Simulation summary

compound; system; theory; remark; result
polar Pca2₁ phase of Hf0.5Zr0.5O2 with 3.12 cat.% Zn and compensating vacancies on 1.56% of O sites; (001) film at 0% biaxial strain, one quasi-random Zr16Hf15ZnO63 cell, uniform polarization reversal through the tetragonal structure; GGA-PBEsol; not checked against measurements; "switching barrier 46.3 meV per formula unit; energy of the reversed state relative to the start, with the dopants left in place 9.1 meV per formula unit; spontaneous polarization (half the charge switched along c) 50.1 μC/cm²"
wurtzite AlN with Be on 8.33% of the cation sites and Hf on 8.33% of the cation sites; stress-free, one quasi-random Al40Be4Hf4N48 cell, lowest unconstrained path found for polarization reversal in 48 formula units; r²SCAN; not checked against measurements; switching barrier 69.8 meV per formula unit
Pca2_1 HfO2 with 12.5 cat.% La filling consecutive cation layers one by one along the a axis and compensating V_O on 3.12% of O sites; stress-free, Hf28La4O62 cell, uniform polarization reversal with oxygen crossing the cation planes, through Pbcm; r²SCAN; "not checked against measurements; includes an atom's hop to another site"; "switching barrier 180.7 meV per formula unit; energy of the reversed state relative to the start, with the dopants left in place 0.0 meV per formula unit; spontaneous polarization (half the charge switched along c) 62.6 μC/cm²"
polar Pca2₁ phase of ZrO2 with 6.25 cat.% Ga and compensating vacancies on 1.56% of O sites; (001) film at 0% biaxial strain, one quasi-random Zr30Ga2O63 cell, uniform polarization reversal with oxygen crossing the cation planes, through Pbcm; GGA-PBEsol; not checked against measurements; "switching barrier 130.3 meV per formula unit; energy of the reversed state relative to the start, with the dopants left in place 8.6 meV per formula unit; spontaneous polarization (half the charge switched along c) 70.7 μC/cm²"
polar Pca2₁ phase of Hf0.5Zr0.5O2 with 6.25 cat.% Mg and compensating vacancies on 3.12% of O sites; (001) film at 0% biaxial strain, one quasi-random Hf15Zr15Mg2O62 cell, uniform polarization reversal with the polar and spacer layers swapping roles; DFT-LDA; not checked against measurements; "switching barrier 40.9 meV per formula unit; energy of the reversed state relative to the start, with the dopants left in place 39.2 meV per formula unit; spontaneous polarization (half the charge switched along c) 39.2 μC/cm²"
(Mg, Zr)-codoped w-AlN with Mg on 8.33% and Zr on 8.33% of cation sites; (0001) film at 0% biaxial strain, one quasi-random Al40Mg4Zr4N48 cell, lowest unconstrained path found for polarization reversal in 48 formula units; GGA-PBEsol; not checked against measurements; switching barrier 80.7 meV per formula unit
polar Pca2₁ phase of Hf0.5Zr0.5O2 with 12.5 cat.% La and compensating vacancies on 3.12% of O sites; (111) film at +2% biaxial strain, one quasi-random Hf14Zr14La4O62 cell, uniform polarization reversal with oxygen crossing the cation planes, through Pbcm; r2SCAN+rVV10; "not checked against measurements; the polar phase is strongly distorted; includes an atom's hop to another site"; "switching barrier 182.2 meV per formula unit; energy of the reversed state relative to the start, with the dopants left in place 36.1 meV per formula unit; spontaneous polarization (half the charge switched along c) 78.0 μC/cm²; spontaneous polarization (normal to the film) 44.1 μC/cm²"
Mg/Nb co-substituted Pca2₁ ZrO2 (Mg on 6.25% of cation sites, Nb on 12.5% of cation sites); stress-free, one quasi-random Zr26Nb4Mg2O64 cell, uniform polarization reversal with the polar and spacer layers swapping roles; r²SCAN; "not checked against measurements; another path to the same state is lower"; switching barrier 43.5 meV per formula unit
(Zn, Ti)-codoped w-GaN with Zn on 8.33% and Ti on 8.33% of cation sites; (0001) film at -2% biaxial strain, one quasi-random Ga40Zn4Ti4N48 cell, lowest unconstrained path found for polarization reversal in 48 formula units; r2SCAN+rVV10; not checked against measurements; switching barrier 116.3 meV per formula unit
cation-deficient wurtzite Zn0.67Mg0.33O with 6.25% of cation sites vacant to compensate Al on 12.5% of cation sites; stress-free, one quasi-random Zn23Mg16Al6O48 cell, lowest unconstrained path found for polarization reversal in 48 formula units; HSE06 on r2SCAN+rVV10 geometries; not checked against measurements; switching barrier 30.4 meV per formula unit
Si/Ce co-substituted Pca2₁ Hf0.5Zr0.5O2 (Si on 3.12% of cation sites, Ce on 3.12% of cation sites); stress-free, one quasi-random Hf15Zr15SiCeO64 cell, lowest unconstrained path found for polarization reversal in 32 formula units; r²SCAN; not checked against measurements; switching barrier 13.0 meV per formula unit
wurtzite Al0.75Sc0.25N with Si on 6.25% of the cation sites and compensating vacancies on 2.08% of the cation sites; (0001) film at -2% biaxial strain, one quasi-random Al32Sc12Si3N48 cell, lowest unconstrained path found for polarization reversal in 48 formula units; GGA-PBEsol; not checked against measurements; switching barrier 70.5 meV per formula unit
Hf0.5Zr0.5O2, polar orthorhombic Pca21 structure, O sublattice 1.56% vacant with no charge compensation; (111) film at +2% biaxial strain, one quasi-random Hf16Zr16O63 cell, uniform polarization reversal through the tetragonal structure; HSE06 on r2SCAN+rVV10 geometries; not checked against measurements; switching barrier 44.7 meV per formula unit
(Ca, Sn)-codoped w-GaN with Ca on 12.5% and Sn on 12.5% of cation sites; stress-free, one quasi-random Ga36Ca6Sn6N48 cell, uniform polarization reversal through the layered hexagonal structure; DFT-LDA; not checked against measurements; "switching barrier 334.2 meV per formula unit; energy of the reversed state relative to the start, with the dopants left in place -3.0 meV per formula unit; spontaneous polarization (half the charge switched along c) 124.6 μC/cm²"
wurtzite GaN with In on 8.33% of the cation sites; (0001) film at 0% biaxial strain, one quasi-random Ga44In4N48 cell, uniform polarization reversal through the layered hexagonal structure; GGA-PBEsol; not checked against measurements; "switching barrier 542.1 meV per formula unit; energy of the reversed state relative to the start, with the dopants left in place 0.0 meV per formula unit; spontaneous polarization (half the charge switched along c) 131.1 μC/cm²"
polar orthorhombic (Pca21) Hf0.5Zr0.5O2 with Sr on 3.12% of the cation sites and compensating vacancies on 1.56% of the O sites; (001) film at +3% biaxial strain, one quasi-random Zr16Hf15SrO63 cell, lowest unconstrained path found for polarization reversal in 32 formula units; DFT-LDA; "not checked against measurements; the path passes a structure below both polar states; its saddle is one of uniform reversal"; switching barrier 13.2 meV per formula unit
Al/W co-substituted Pca2₁ ZrO2 (Al on 6.25% of cation sites, W on 3.12% of cation sites); stress-free, one quasi-random Zr29Al2WO64 cell, uniform polarization reversal through the tetragonal structure; GGA-PBEsol; "not checked against measurements; the tetragonal structure is distorted"; "switching barrier 25.8 meV per formula unit; energy of the reversed state relative to the start, with the dopants left in place 9.4 meV per formula unit; spontaneous polarization (half the charge switched along c) 45.6 μC/cm²"
wurtzite AlN with O on 6.25% of the anion sites and compensating vacancies on 2.08% of the cation sites; (0001) film at -1% biaxial strain, Al47N45O3 cell, lowest unconstrained path found for polarization reversal in 48 formula units; HSE06 on r2SCAN+rVV10 geometries; not checked against measurements; switching barrier 84.7 meV per formula unit
Sc/W co-substituted Pca2₁ ZrO2 (Sc on 6.25% of cation sites, W on 3.12% of cation sites); stress-free, one quasi-random Zr29Sc2WO64 cell, lowest unconstrained path found for polarization reversal in 32 formula units; r²SCAN; not checked against measurements; switching barrier 28.4 meV per formula unit
wurtzite GaN with Zn on 6.25% of the cation sites and W on 2.08% of the cation sites; stress-free, one quasi-random Ga44Zn3WN48 cell, uniform polarization reversal through the layered hexagonal structure; DFT-LDA; not checked against measurements; "switching barrier 424.4 meV per formula unit; energy of the reversed state relative to the start, with the dopants left in place -3.2 meV per formula unit; spontaneous polarization (half the charge switched along c) 135.6 μC/cm²"
(Be, Hf)-codoped w-GaN with Be on 25% and Hf on 25% of cation sites; stress-free, one quasi-random Ga24Be12Hf12N48 cell, uniform polarization reversal through the layered hexagonal structure; r²SCAN; not checked against measurements; "switching barrier 223.2 meV per formula unit; energy of the reversed state relative to the start, with the dopants left in place 14.4 meV per formula unit; spontaneous polarization (half the charge switched along c) 109.5 μC/cm²"
cation-deficient wurtzite ZnO with 6.25% of cation sites vacant to compensate Ga on 12.5% of cation sites; stress-free, one quasi-random Zn39Ga6O48 cell, uniform polarization reversal through the layered hexagonal structure; r2SCAN+rVV10; not checked against measurements; "switching barrier 62.6 meV per formula unit; energy of the reversed state relative to the start, with the dopants left in place 6.9 meV per formula unit"
wurtzite AlN with Zr on 6.25% of the cation sites and compensating vacancies on 2.08% of the cation sites; (0001) film at +2% biaxial strain, one quasi-random Al44Zr3N48 cell, lowest unconstrained path found for polarization reversal in 48 formula units; DFT-LDA; not checked against measurements; switching barrier 63.9 meV per formula unit